formula, symmetry, lab value, functional, remark, E_f [eV/atom]
HgF, Fm3̄m, Hg2F2 (I4/mmm): formation enthalpy = -485.34 kJ/mol (298 K), DFT-LDA, doubtful: it includes the strain energy of another functional's geometry, -0.9
IrSi, P2₁/c, IrSi (Pnma): formation enthalpy = -134 kJ/mol (298 K), GGA-PBEsol, -, -0.7
TiPt₃Li₂, Cmmm, -, BEEF-vdW, -, -0.8
Y₂S₂Te, P3̄m1, -, r2SCAN meta-GGA, -, -2.2
Sc2Ni6B, Fm-3m, -, SevenNet-0 (machine-learned potential), -, -0.6
Ru2CuAl4, R-3m, -, DFT-LDA, doubtful: it includes the strain energy of another functional's geometry, -0.5
Mn₄GeC₂As, P6̄m2, -, MACE-MPA-0 (machine-learned potential), -, -0.1
Rh₄Fe, R3̄m, -, r2SCAN meta-GGA, doubtful: it includes the strain energy of another functional's geometry, 0.0